{"formula": "Al", "sg": "Fm-3m", "case": "Ag on Al's site at the coherent twin boundary on (111)", "xc": "r²SCAN (VASP)", "relaxation volume (far from the fault) [Å³]": 1.8}
{"formula": "freestanding ZrO2 membrane with (010) faces and 6 cation layers, derived from the monoclinic P21/c polymorph", "case": "clean surface, 1×2 supercell", "xc": "r²SCAN+rVV10", "remark": "not checked against measurements; the k-mesh can miss a band edge", "ionisation energy (mean of both faces) [eV]": 8.17, "electron affinity (mean of both faces) [eV]": 4.16, "calculated band gap (counting any surface states) [eV]": 4.01}
{"formula": "(101) surface of α-cristobalite SiO2 with a single-silanol density of 4.9 nm⁻²", "case": "etch step (*O)SiF3 + CF4(g) → *OCF3 + SiF4(g) (CF4 breaking the last Si-O back bond; once the site has reacted with 2 HF), 1.63 nm² supercell", "xc": "r²SCAN+rVV10", "length of the new O-C bond in the product [Å]": 1.33}
{"formula": "gaseous MgHEt", "case": "name: ethylhydridomagnesium", "xc": "B2GP-PLYP-D3(BJ)//ωB97X-D3(BJ)", "remark": "not checked against measurements; the ion is at best metastable", "adiabatic electron affinity [eV]": 0.07, "anion vertical detachment energy [eV]": 0.50}
{"formula": "a shorted capacitor of polar (Pca21) ZrO2 (001) between Mo(110) electrodes", "case": "8 cation planes thick, bcc Mo strained to fit the film, abrupt single-domain model, polarization counted from cubic fluorite, planes counted from the interface that the polarization points away from", "xc": "r²SCAN+rVV10", "remark": "not checked against measurements", "density of states at the Fermi level in cation plane 7 [per eV per cation]": 0.0076, "density of states at the Fermi level in cation plane 8 [per eV per cation]": 0.15}
{"formula": "clean (110) surface of tungsten", "case": "reaction HfCp(NMe2)3 → C11H22HfN3* + H* (by C-H scission; HfCp(NMe2)3 = (cyclopentadienyl)tris(dimethylamido)hafnium) at a full inhibitor layer of diethyl sulfide (bound by Et2S → C2H5S* + C2H5*; 2.7 per nm²), 1.48 nm² surface unit cell", "xc": "rev-vdW-DF2//r²SCAN+rVV10", "remark": "not checked against measurements; the inhibitors move aside, over an unknown barrier", "transition-state energy (relative to the separated reactants) [eV]": 0.96, "activation barrier (from the adsorbed state) [eV]": 1.60, "shift of the transition-state energy by the inhibitor (inhibited less uninhibited surface, each at its best site) [eV]": 3.63, "reaction energy (from the separated reactants to the adsorbed products) [eV]": 0.69}
{"formula": "S-doped Σ11 (332)[1-10] symmetric tilt grain boundary in fcc Cu", "case": "solute at its minimum-energy site, area per solute 1.20 nm²", "xc": "r2SCAN meta-GGA", "shortest S-Cu distance from the solute [Å]": 2.23, "Bader charge of the S solute [e]": -0.83, "Voronoi volume of the S solute [Å³]": 10.3}
{"formula": "the reaction Al(CH3CH(CH2)CH3)(Me-amd)* → Al(CH3CH(CH2)CH3)* + Me-amd* on Al/Rh-terminated RhAl(110)", "case": "Me-amd: N,N'-dimethylacetamidinate", "xc": "harmonic transition-state theory on RPBE//rev-vdW-DF2", "remark": "DFT didn't follow the whole path", "log10 of the forward rate constant in s⁻¹ (200 °C)": 6.9, "log10 of the forward rate constant in s⁻¹ (300 °C)": 7.9, "log10 of the forward rate constant in s⁻¹ (400 °C)": 8.6, "log10 of the backward rate constant in s⁻¹ (300 °C, per site at unit coverages)": 8.2}
{"formula": "amorphous InGaZnO4 surface at a coverage of 6.9 OH per nm²", "case": "surface Zn atom (bonded to 4 O; 1.0 Å below the adsorbate-free surface's top heavy atom; one of 2 alike) beside intact adsorbed SiF4, adsorbed at an areal density of 0.86/nm²", "xc": "r²SCAN ΔSCF on r²SCAN+rVV10 geometries", "remark": "its lab check passed, but had no case like this; one small patch, and a learned potential made the glass; the surface is metastable, as it has a lower form; its calibration, in a metal, may not carry over; a bond of the surface opens", "core-level Zn 2p3/2 binding energy (from the vacuum level of the adsorbate-free surface, calibrated to one measured line) [eV]": 1026.33}
{"formula": "aqueous [Sr(C2H6O7P2)(H2O)5]", "case": "square antiprismatic, singlet, ligand bound by 1 alcohol OH and 2 phosphoryl O, protonated at coordinated alcohol O and phosphoryl O ×2; ligand, in any protonation state: 1-hydroxyethane-1,1-diphosphonate", "xc": "B3LYP-D4/C-PCM with no outer waters", "shortest bond length from Sr to the ligand's phosphoryl O [Å]": 2.558, "longest bond length from Sr to the ligand's phosphoryl O [Å]": 2.583, "bond length from Sr to the ligand's alcohol OH [Å]": 2.689, "shortest bond length from Sr to water [Å]": 2.604, "longest bond length from Sr to water [Å]": 2.704}
{"formula": "4H-SiC", "sg": "#186", "case": "Be_{C}, polytype 4H, cubic (k) C site, charge state -2, N_def = 1E20 cm^-3, direction-averaged, carrier scattering of phonons omitted", "xc": "r²SCAN + T-matrix and Boltzmann transport", "remark": "this method missed its lab check on dopants that give free carriers; the change in the bonds probably reaches beyond the atoms calculated", "lattice thermal conductivity at 300 K (with only the defect's mass change) [W/(m K)]": 426}
{"formula": "amorphous Al2O3 with 7.2 OH per nm²", "case": "reaction O-H* + Hf(NMe2)4 → O-Hf(NMe2)3* + HNMe2 (Hf(NMe2)4 = tetrakis(dimethylamido)hafnium) at a full inhibitor layer of aniline (bound by aniline + OH* → C6H6N* + H2O; 4.5 per nm²), 1.11 nm² cell, gas at 10 Pa", "xc": "transition-state theory on HSE06-D3(BJ)//r²SCAN+rVV10", "remark": "not checked against measurements; from a constrained structure, not a true saddle; one patch of a glass that a learned potential made; the final products' energy is unknown; the slab has a lower form; with estimated vibrations", "log10 of the net rate per site in s⁻¹, ignoring competing reactions (150 °C)": -116.7, "log10 of the net rate per site in s⁻¹, ignoring competing reactions (250 °C)": -95.5, "log10 of the net rate per site in s⁻¹, ignoring competing reactions (350 °C)": -81.0}